Computed values

[PBE0] Sc2AlInSi4O14 (C2, no. 5) (remark: doubtful: it includes the strain energy of another functional's geometry): energy of mixing ΔE_mix (reference states: ScInSi2O7 and ScAlSi2O7, both in space group C2) = 14.24 meV atom⁻¹